Crystal; Symmetry; Case; Method; Result
monoclinic Ti2I3Cl3; Cm; -; r2SCAN+U; "mass per unit volume 3.60 g/cm³; signed distance to the hull of all other phases (positive above) 30 meV/atom"
cubic PdCo3H; Pm-3m; double counting: fixed, kelvin: 600; PBEsol+DMFT at 600 K with a fixed double counting; "magnetic-ion character at the poorer band edge in DMFT, set to 0 if gapless or if a wide band determines the gap 0.0 %; average long-lived magnetic moment of the Co atoms from DMFT 1.2 μ_B"
Lu5YO9; Cm; -; DFT-r2SCAN; V/N 13.0 Å3/atom
orthorhombic Na2S; Pnma; -; r2SCAN+rVV10; net magnetization 0.00 μ_B/atom